DFT results

| compound | space group | method | remark | relative energy vs. the R32 polymorph [meV atom⁻¹] |
|---|---|---|---|---|
| TiAlO3 | P63/mmc, hexagonal | SevenNet-0 (machine-learned potential) | - | 180.8 |
| γ-Ag<sub>3</sub>SI | - | DFT-PBEsol | doubtful: it includes the strain energy of another functional's geometry | -24.74 |